DFT results

Q³ α-cristobalite SiO₂(101) surface (4.9 SiOH nm⁻²), band of the Hf-O stretch of OH bonded to Hf (one mode per cell) at the reacting site before the step Hf-O-H* + Zr(NMe2)4 → Hf-O-Zr(NMe2)3* + HNMe2 (earlier: HfCl4 binds at O-H and loses Cl as HCl, then H2O replaces the grafted group's Cl with OH, releasing HCl (three times)), 1.6 nm² surface cell by r²SCAN+rVV10 (remark: not checked against measurements; less sure, as it couples to atoms that were held) => integrated IR absorption intensity per cell, polarised along the surface normal 100 km/mol